First-principles data

Crystal; Space group; Case; Theory; Remark; Result; expt.
Mg4La2RhAg; Amm2; neutral Mg vacancy (next to 2 Ag, 5 La, 4 Mg and 1 Rh), 32-atom cell; r2SCAN meta-GGA; -; density of states within about 0.4 eV of the Fermi level 0.617 states/eV per atom; -
Fe3RuSr4O12; P4/mmm, tetragonal; neutral oxygen vacancy defect (v_O) (site 4 of 4), supercell of 40 atoms; GGA-PBEsol; doubtful: the cells may be in different spin or electronic states, so their differences needn't come from the stated change; net spin moment of the cell 21.47 μB; -
Zn2CuY3Mg3; P-62m, hexagonal; -; r²SCAN-L; -; density of states within about 0.2 eV of the Fermi level 0.826 states/eV per atom; -
GaYI4; C2/m, monoclinic; 2D sheet, 1-layer-thick film; DFT-LDA; doubtful: it includes the strain energy of another functional's geometry; formation energy -1.33 eV per atom; -
SnInCuSe4; Imma, orthorhombic; -; HSE06 hybrid DFT; -; "lattice constant a 7.822 Å; lattice constant b 7.852 Å; lattice constant c 11.05 Å; density 6.000 g/cm³; mean distance to the nearest neighbour 2.534 Å; mean distance from Cu to its 4 nearest neighbours 2.474 Å"; SnInCuSe4 (tetragonal): density = 5.7 g/cm³ (experimental)
CeNi2Si2; I4/mmm; (100) surface, 4.0 Å film; PET-OMat-S (machine-learned potential); -; surface energy 1.45 J/m²; -
MgK2H3F; Immm, orthorhombic; (010)-oriented surface, 10.1 Å thick; HISS; -; ionization potential 4.50 eV; -
ordered Rb0.5K0.5AgTe; P-3m1, trigonal; -; r²SCAN+D4; -; hole mass (harmonic mean over directions) 0.180 m_e; -
Ga2Cu2NiPdZr2; P-4m2, tetragonal; zinc-for-gallium substitution (Zn_Ga), 1 in every 8 substituted; PET-OMat-S (machine-learned potential); -; substitution energy 0.43 eV; -
Pt5B2; C2/c, monoclinic; -; GGA-PBEsol; without LO-TO splitting; highest zone-center phonon frequency 627 cm⁻¹; -
BiZnSrH; P3m1, trigonal; (11-20)-oriented surface, 6.7 Å thick; r2SCAN meta-GGA; -; electron affinity 2.76 eV; -
Pt2CuAl; P4/mmm; Sn substituting for Al, 1 in 8; GGA-PBEsol; -; density of states within about 0.4 eV of the Fermi level 0.216 states/eV per atom; -